DFT results

Crystal & Space group & Functional & Theoretical electronic band gap [eV] \\
\hline
lutetium hafnium oxide (Lu4Hf3O12) & P-1 & DFT-HSE06 & 6.2 \\
Zn8Te7S & F-43m & DFT-HSE06 & 1.6 \\
double perovskite LuBa2SbO6 & - & r2SCAN0 & 7.0 \\
Rb3YB2O6 & Pnnm & DFT-HSE06 & 4.8 \\
lanthanum gold oxide (LaAuO2) & P63/mmc & DFT-HSE06 & 3.7 \\
Ti-Ta compound TiTa & P4/nmm & DFT-PBEsol & 0.0 \\
Hg5Te4Se & R3m & HSE06+D3 & 0.0 \\
cadmium aluminum oxide (CdAl10O16) & R3m & DFT-HSE06 & 5.6 \\